Calculated properties

We ran HSE06 on the Ta-Mg pair (TaHf–MgHf) in monoclinic hafnia in P2₁/c (remark: the host may rearrange around Mg_Hf–Ta_Hf(+1); shallow levels aren't counted) and found that its highest stable charge is 1 e.